## Ga1 Hf4 N2 Sn1 (P$\bar{6}$m2), Zr$_\text{Hf}$ (site 2 of 2), 1/16 substitution
DFT-r2SCAN results
remark: doubtful
electronic density of states near the Fermi level (within about 0.4 eV): 0.343 states/eV per atom

## Fe1 Ta6 V1(1 0 0) surface (I4/mmm), 11.2 Å thick film
DFT-PBEsol results
electron work function: 4.7 eV

## Pd12AuIn3 (P4/mmm)
DFT (LDA) results
electronic density of states near the Fermi level (within about 0.4 eV): 0.834 states/eV per atom

## Nb1 Zr2, (100) film, thickness ~8 Å, Mo replacing the outermost Nb atoms
DFT-r2SCAN results
electron work function: 3.4 eV

## ordered MoS$_{0.5}$SeTe$_{0.5}$ (C2/m), sheet, 2-layer
rVV10 results
electron affinity: 4.8 eV

## Sr3SiO5 (P4/ncc), Mg substituting for Sr (6-fold site), 1 in 12
DFT-PBEsol results
substitutional energy: 1.4 eV

## C1 In2 La6 O1 (Fm$\bar{3}$m), Cl$_\text{C}$, 1/4 substitution
r²SCAN+SOC results
electronic density of states near the Fermi level (within about 0.4 eV): 0.536 states/eV per atom

## Ga5 Hf1 Ir1 (P4/mmm), Ge$_\text{Ga}$ (12-fold site), Ge doping level: 20%
WC results
electronic density of states near the Fermi level (within about 0.4 eV): 0.352 states/eV per atom

## FeSi-type OsSi (P213)
DFT (LDA) results
orientationally averaged effective hole mass (harmonic average): 1.025 mₑ

## vacancy-ordered double perovskite cesium hafnium bromide (Fm$\bar{3}$m)
DFT-HSE06 results
enthalpy of formation: -1.9 eV atom⁻¹
measured: formation enthalpy = -1793 kJ/mol, or -2.065 eV/atom (298 K)

## In2 Pd1 Sr2 (C2/m)
DFT-HSE06 results
remark: doubtful: it includes the strain energy of another functional's geometry
enthalpy of formation: -0.6 eV atom⁻¹

## C1 Ge4 Sn3 (R3m)
MACE-MPA-0 (machine-learned potential) results
mixing energy relative to Sn$_3$Ge$_5$ and Sn$_3$C$_5$ in the P$\bar{4}$3m structure: 47.37 meV/atom